Simulation summary

Si(001)-(2×1):H at an in-plane strain of −3.0%, reaction GeH4(g) + H* → GeH3* + H2(g) (exchange with a surface group; the two bonds swap partners) at a surface Si atom, slab model with a 2.22 nm² lateral cell
functional: ωB97M-V//r2SCAN+rVV10 with a CCSD(T) cluster correction
remark: not checked against measurements
adsorption energy before reaction (negative if bound): -0.23 eV
reaction energy (from the separated reactants to the separated products): -0.29 eV
reaction energy (from the separated reactants to the adsorbed products, before desorption): -0.35 eV
desorption energy of the gaseous product: 0.06 eV

α-cristobalite SiO2(101) with 4.9 single silanols per nm², etch step (*O)3Hf(OH) + HF(g) → (*O)3HfF + H2O(g) (HF replacing OH; Hf in place of the reacting Si atom), 1.63 nm² cell
functional: HSE06-D3(BJ)//r2SCAN+rVV10 with a ωB97M-V cluster correction
remark: not checked against measurements; a lower adsorbed state, with the proton already passed, may exist
adsorption energy before reaction (negative if bound): -0.74 eV